Simulation summary

When a (10-15) grain boundary in Ru is calculated with LDA (SIESTA, unrelaxed, basis: double-ζ polarised), the resistance-area product is 0.6762 fΩ m².
When a Σ11(113) CSL boundary in Co decorated with B in interstice 1 and H in interstice 2 is calculated with PET-OMATPES (a learned potential), the segregation energy normalised per defect is -0.992 eV, the grain boundary energy is -2.53 J/m^2 and the grain boundary excess volume is 0.403 angstrom.
When the Ge/amorphous Ti0.50Ge0.50 interface (sample 1) with S in place of Ge at site 3 of layer 2 (neighboring atoms: 1 Ti and 4 Ge) is calculated with PET-MAD (a learned potential, unrelaxed), the segregation energy relative to the bulk is -1.07 eV.
We ran PET-MAD (a learned potential) on P migration in the +1 charge state along Si³⁺–O–Si³⁺ at the Si(110)/SiO2 interface (model E, across site 21, Si–O–Si angle 139°) and found that its ΔE_f referenced to the atom in the Si crystal and the host at the same charge q is 4.58 eV and its hop reaction energy (E_FS − E_IS) is -0.115 eV.
We ran PET-MAD (a learned potential) on a Σ11(113) rhodium boundary with F solutes at both interstitial position 1 and the spacious substitutional site and found that its segregation energy normalised per defect is -2.03 eV, its grain boundary energy is -5.00 J/m^2 and its grain boundary excess volume is 1.89 angstrom.
When C hopping along Se(for O)-Si⁴⁺-O at a Si(001)/SiO2 interface, model B (around 13: Si-O-Si 138° and 131°) at -6.0% strain is calculated with PET-MAD (a learned potential), the formation energy E_f relative to the atom in bulk crystalline Si is 4.10 eV and the hop reaction energy (E_FS − E_IS) is 0.875 eV.
We ran a tunnelling model on HSE06 with spin–orbit coupling on sample 2 of the Si/amorphous Ti0.50Si0.50 junction with Si replaced by Ga at site 5 of the film (neighbour shell of 6 Ti and 3 Si) and found that its base-10 logarithm of the contact resistivity in Ω·cm² is -8.09.
When a-Ni0.50Ge0.50/Ge (contact sample 1, dopant: C_Ge, plane 1, site 2, NN: 4 Ge) is calculated with PET-MAD (a learned potential, unrelaxed), the segregation energy relative to the bulk is -0.0672 eV.
When a Σ3(112) grain boundary in Mo with O in hole 2 and O for its tight atom, in a 2-fold cell is calculated with LDA (Quantum ESPRESSO, on a learned potential's structure), the segregation energy normalised per defect is -1.54 eV and the grain boundary energy is -1.40 J/m^2.
When a Σ3(112) grain boundary in Mo with C at interstitial site 1 and S at interstitial site 2, in a 3-fold supercell is calculated with PET-MAD (a learned potential), the segregation energy normalised per defect is -0.352 eV, the grain boundary energy is 0.276 J/m^2 and the grain boundary excess volume is 0.562 angstrom.
When the O–Ge_Si–O hop of Si at Si(110)/SiO2 (model A, site 8, Ge at the Si⁴⁺ position, θ(Si–O–Si) = 129°, 153°) at strain ε = -0.1% is calculated with HSE06 (VASP, on a learned potential's structure), the formation energy E_f relative to the atom in bulk crystalline Si is 2.31 eV and the hop reaction energy (E_FS − E_IS) is 0.08 eV.
We ran HSE06 (CP2K, on relaxed structures, test path: True) on Si hopping along C(for Si³⁺)-O-Si⁴⁺ at a Si(001)/SiO2 interface, model B (across 1: Si-O-Si 123°) and found that its hop reaction energy (E_FS − E_IS) is 2.04 eV and its migration energy is 3.25 eV.